amorphous In-Ga-Zn oxide (In:Ga:Zn = 1:4:1), In atom (neighbours O at 2.10, 2.15, 2.21 and 2.58 Å; nearest metal Ga at 2.98 Å; 3.49 Å from the defect) with the most spin in its sphere at an O vacancy holding one H (charge 0; as H on metal; the missing O was bonded to 3 Ga and 1 Zn; nearest metals Ga at 1.7 Å, Ga at 1.9 Å, Ga at 2.5 Å, Zn at 2.7 Å and Ga at 3.6 Å) / HSE06 on r²SCAN geometries (remark: a learned potential made the glass; it may ionize in a larger cell; this form is never the stable one in HSE06) / l = 0 component of the spin population in the atom's PAW augmentation sphere 0.229 electrons / p-electron spin moment of the atom within its PAW sphere 0.059 electrons / local d spin magnetization in the PAW sphere 0.008 electrons
amorphous ternary oxide containing gallium and zinc in a mole ratio of 2 to 1, Ga atom (neighbours O at 1.89, 1.89, 1.99, 2.04 and 2.06 Å; nearest metal Ga at 2.82 Å; 2.1 Å from the defect) at an O vacancy with one H 3.0 Å away (charge 0; as H on metal; the missing O was bonded to 2 Ga and 2 Zn; the metals nearest to the vacant site are Ga at 1.9 Å, Zn at 2.1 Å, Ga at 2.1 Å, Zn at 3.2 Å and Ga at 3.2 Å) / HSE06 on r²SCAN geometries (remark: a learned potential made the glass; this form is never the stable one in HSE06) / l = 0 component of the spin population in the atom's PAW augmentation sphere 0.003 electrons / p-electron spin moment of the atom within its PAW sphere 0.004 electrons / local d spin magnetization in the PAW sphere 0.003 electrons
amorphous InGaZnO4 (cooled at 3 K/ps), O atom (neighbours Zn at 1.90 Å (which has 4 O), Zn at 1.91 Å (4 O), In at 2.09 Å (4 O); 2.4 Å from the defect) at an O vacancy with one H 4.1 Å away (charge 0; as H on metal; the missing O was bonded to 1 In, 1 Ga and 1 Zn; the metals nearest to the vacant site are In at 2.2 Å, Zn at 2.3 Å, In at 2.5 Å, Zn at 2.5 Å and Zn at 3.2 Å) / HSE06 on r²SCAN geometries (remark: a learned potential made the glass; the structure isn't a minimum in HSE06; it may ionize in a larger cell; this form is never the stable one in HSE06) / l = 0 component of the spin population in the atom's PAW augmentation sphere 0.006 electrons / p-electron spin moment of the atom within its PAW sphere 0.034 electrons
a-InGaZnO (In:Ga:Zn = 1:3:2), Ga atom (neighbours O at 1.84, 1.84 and 1.87 Å; nearest metal Zn at 2.79 Å; 1.93 Å from the defect) with the most spin in its sphere at an O vacancy with one H 3.9 Å away (charge 0; as H on metal; the missing O was bonded to 2 Ga and 1 Zn; the metals nearest to the vacant site are Zn at 1.4 Å, Ga at 1.9 Å, Ga at 2.3 Å, Zn at 3.1 Å and Zn at 3.7 Å) / HSE06 on r²SCAN geometries (remark: a learned potential made the glass; this form is never the stable one in HSE06) / l = 0 component of the spin population in the atom's PAW augmentation sphere 0.079 electrons / p-electron spin moment of the atom within its PAW sphere 0.116 electrons / local d spin magnetization in the PAW sphere 0.009 electrons
a-InGaZnO (In:Ga:Zn = 1:1:2), In atom (neighbours O at 2.08, 2.08, 2.21, 2.24, 2.32 and 2.45 Å; nearest metal Zn at 2.96 Å; 7.18 Å from the defect) at an O vacancy holding one H (charge 0; as H on metal; the missing O was bonded to 2 Ga and 1 Zn; nearest metals Ga at 1.5 Å, Zn at 2.0 Å, In at 3.0 Å, Zn at 3.2 Å and Zn at 3.3 Å) / HSE06 on r²SCAN geometries (remark: a learned potential made the glass; this form is never the stable one in HSE06) / l = 0 component of the spin population in the atom's PAW augmentation sphere 0.002 electrons / p-electron spin moment of the atom within its PAW sphere 0.001 electrons / local d spin magnetization in the PAW sphere 0.001 electrons
a-InGaZnO (In:Ga:Zn = 5:1:6), O atom (neighbours Zn at 1.97 Å (which has 5 O), Zn at 1.99 Å (5 O), Zn at 2.01 Å (5 O), In at 2.17 Å (5 O); 2.9 Å from the defect) at an O vacancy holding one H (charge 0; as H on metal; the missing O was bonded to 1 In, 1 Ga and 2 Zn; nearest metals Ga at 1.6 Å, In at 2.0 Å, Zn at 2.6 Å, Zn at 2.7 Å and Zn at 2.7 Å) / HSE06 on r²SCAN geometries (remark: a learned potential made the glass; it may ionize in a larger cell; this form is never the stable one in HSE06) / l = 0 component of the spin population in the atom's PAW augmentation sphere 0.006 electrons / p-electron spin moment of the atom within its PAW sphere 0.058 electrons